We ran r²SCAN on Ag₃NiO₆ (Cmmm, No. 65) (remark: doubtful) and found that its formation enthalpy is -0.12 eV atom⁻¹.
When PdK₂F₃Cl (Amm2, No. 38) is calculated with SCAN, the formation enthalpy is -2.22 eV atom⁻¹.
We ran PET-OMat-S (machine-learned potential) on Al7P2As3Sb2 (Cm) and found that its formation enthalpy is -0.39 eV atom⁻¹.
We ran LAK on Co₃RuSi₈ (Cmmm, No. 65) (remark: doubtful: it includes the strain energy of another functional's geometry) and found that its formation enthalpy is -0.15 eV atom⁻¹.
We ran MACE-MPA-0 (machine-learned potential) on SnCu₄Ni₂Sb₇ (Pm, No. 6) and found that its formation enthalpy is -0.01 eV atom⁻¹.
When Sn₃V₂S₆Se₄ (P3m1, No. 156) is calculated with rev-vdW-DF2, the formation enthalpy is -0.54 eV atom⁻¹.
When Ta2WO8 (Cm) is calculated with LDA (remark: doubtful: it includes the strain energy of another functional's geometry), the formation enthalpy is -2.91 eV atom⁻¹.
We ran SevenNet-0 (machine-learned potential) on FeCo₂B₂ (P4/mbm, No. 127) and found that its formation enthalpy is -0.32 eV atom⁻¹.
When BiPd₆Pb (P4/mmm, No. 123) is calculated with BEEF-vdW, the formation enthalpy is -0.27 eV atom⁻¹.
When Ni₂PtCo₃Fe₂ (Cmmm, No. 65) is calculated with MS0 (remark: doubtful: it includes the strain energy of another functional's geometry), the formation enthalpy is -0.20 eV atom⁻¹.
When Rb2VSeCl5 (I4mm) is calculated with PET-MAD-S 1.6 (machine-learned potential), the formation enthalpy is -1.64 eV atom⁻¹.
We ran LDA on Ir₂Mg₄YSr (Amm2, No. 38) (remark: doubtful: it includes the strain energy of another functional's geometry) and found that its formation enthalpy is -0.34 eV atom⁻¹.
We ran GGA-PBEsol on CuGdOSe (P4/nmm, No. 129) and found that its formation enthalpy is -2.01 eV atom⁻¹.
We ran optB88-vdW on Mg4CdZnS6 (P2/m) and found that its formation enthalpy is -1.40 eV atom⁻¹.
We ran GGA-PBEsol on RhSrO₆Br (P312, No. 149) (remark: doubtful: two programs disagree under PBEsol) and found that its formation enthalpy is -0.89 eV atom⁻¹.
When GaInNAs (Pmm2, No. 25) is calculated with MS-PBEl (remark: doubtful: it includes the strain energy of another functional's geometry), the formation enthalpy is 0.04 eV atom⁻¹.
When V2Fe2PtNi3 (I4mm) is calculated with r²SCAN, the formation enthalpy is -0.22 eV atom⁻¹.
When Fe₂RuBa₃S₉ (P3̄m1, No. 164) is calculated with GGA-PBEsol, the formation enthalpy is -0.94 eV atom⁻¹.
We ran r²SCAN on Al₅CoRu₅Ta (I4̄m2, No. 119) and found that its formation enthalpy is -0.73 eV atom⁻¹.
When Ga₁₂Zr (Fm3̄m, No. 225) is calculated with r²SCAN, the formation enthalpy is 0.25 eV atom⁻¹.
We ran r²SCAN+D4 on Bi₂Cd₃S₂Cl₈ (C2/m, No. 12) and found that its formation enthalpy is -1.09 eV atom⁻¹.
When Sn2SSe3 (Pmn21) is calculated with r²SCAN (remark: doubtful: it includes the strain energy of another functional's geometry), the formation enthalpy is -0.45 eV atom⁻¹.
We ran PET-OMat-S (machine-learned potential) on Cr2RhCu (P4/mmm) and found that its formation enthalpy is 0.15 eV atom⁻¹.
We ran MACE-MPA-0 (machine-learned potential) on CrVZr₄N₆ (C2/m, No. 12) and found that its formation enthalpy is -1.32 eV atom⁻¹.